Within DFT-HSE06, a Co substitutional on Ga (Co_Ga) in β-Ga2O3 (on the Ga site with 6 O neighbours at a mean 2.00 Å, net spin 0 μB at charge 0 and 1 μB at charge -1, in a metastable form at charge -1) (remark: the spin is unsure; a lower electronic state was found; such energies were too low in their lab check) is found to have a vertical photoionization energy (electron release from charge -1) of 2.25 eV.